We ran HSE03+SOC on the Ag-Pt-Cu-Al compound Ag₂PtCuAl₂ in #5 and found that its density of states within about 0.2 eV of the Fermi energy is 0.315 states/eV per atom.